DFT results

Be-ZIF (2-H, 4-Cl, 5-Cl)
functional: PBE perturbation theory with r²SCAN-D4 force constants
ε$_{s}$: 2.52